Simulation summary

Task: estimate the HSE06 ΔSCF on r2SCAN+rVV10 geometries result for a surface Al atom (bonded to 5 O, and to O of the adsorbate; 1.6 Å below the adsorbate-free surface's top heavy atom) beside intact adsorbed acetylacetone (enol) on hydroxylated α-Al2O3(1-102) (4.1 terminal OH/nm², 4.1 bridging OH/nm²) (coverage 0.82 per nm²) (remark: its calibration, in a metal, may not carry over; at best metastable, as a reacted form is lower).
Answer: Al 2p3/2 core ionization energy (relative to the vacuum level of the surface with no adsorbate, calibrated using one experimental peak) 79.02 eV

Task: estimate the PBEsol ΔSCF on r2SCAN+rVV10 geometries result for a surface Al atom (bonded to 3 N; 2.0 Å below the adsorbate-free surface's top heavy atom) beside intact adsorbed HNMe2 on partially F-terminated AlN(0001) (three F to every four top Al atoms) (coverage 1.00 per nm²) (remark: its lab check passed, but had no case like this; the slab has an unscreened polarization field; the slab's own field lowers the top's lines by roughly 0.55 eV against the substrate's; its calibration, in a metal, may not carry over; a bond of the surface opens).
Answer: Al 2p3/2 core ionization energy (relative to the vacuum level of the surface with no adsorbate, calibrated using one experimental peak) 80.48 eV

Q: What does RPBE ΔSCF on r2SCAN+rVV10 geometries give for a surface Al atom (bonded to 9 Al, and to Al of the adsorbate; 0.1 Å above the adsorbate-free surface's top heavy atom) beside the adsorbed product of the step AlMe3 → AlMe2* + Me* on bare Al(111) surface (coverage 0.91 per nm²) (remark: its lab check passed, but had no case like this; the product may have lower forms)?
A: The EB(Al 2p3/2) (EF = 0, calibrated to one experimental line) is 72.50 eV and the XPS chemical shift of Al 2p3/2 from the substrate component is -0.15 eV.